| Crystal | Case | Method | Remark | Solution energy (taking up α-cristobalite and giving off monoclinic HfO2) [eV per Si] | Change on doping in the vacuum-level step (face near the dopants minus far face) [eV] |
|---|---|---|---|---|---|
| a free-standing (-111) film of 6 cation layers cut from monoclinic (P21/c) Hf0.5Zr0.5O2 | Hf and Zr in alternate planes, bare, doped with 1 Si for Hf per 44 Å² cell, dopants in the outermost cation layer | LDA on r2SCAN+rVV10 geometries | not checked against measurements | 0.843 | 0.67 |